Q: What does PBEsol give for V2Pt3Zn (P4/mmm)?
A: The cell volume per atom is 13.9 Å^3/atom.